Calculated properties

We ran HSE06+D3(BJ)//r²SCAN+rVV10 on In/β-Si₃N₄(0001) (single adatom, clean surface) (no reaction with the surface) (remark: the same calculation in r2SCAN+rVV10 missed its lab check; the surface is metastable, as it has a lower form) and found that its energy gain on adsorption of an isolated atom, E(slab) + E(free atom) − E(adatom/slab) is 3.07 eV. When a single Ni adatom on monolayer 1T-PtSe2 (unreacted with the surface) is calculated with DFT (PBEsol) (remark: the same calculation in r2SCAN+rVV10 missed its lab check), the energy gain on adsorption of an isolated atom, E(slab) + E(free atom) − E(adatom/slab) is 3.57 eV. When a lone Zn ad-atom on Cu(100) (no reaction with the surface) is calculated with RPBE (remark: the same calculation in r2SCAN+rVV10 missed its lab check), the energy gain on adsorption of an isolated atom, E(slab) + E(free atom) − E(adatom/slab) is 0.84 eV. When a single In adatom on clean TaC(100) (no reaction with the surface) is calculated with RPBE (remark: the same calculation in r2SCAN+rVV10 missed its lab check), the energy gain on adsorption of an isolated atom, E(slab) + E(free atom) − E(adatom/slab) is 1.70 eV. When a single Zn adatom on bare rutile TiO2(110) (no reaction with the surface) is calculated with HSE06+D3(BJ)//r²SCAN+rVV10 (remark: the same calculation in r2SCAN+rVV10 missed its lab check; depends on the slab's thickness), the energy gain on adsorption of an isolated atom, E(slab) + E(free atom) − E(adatom/slab) is 0.32 eV.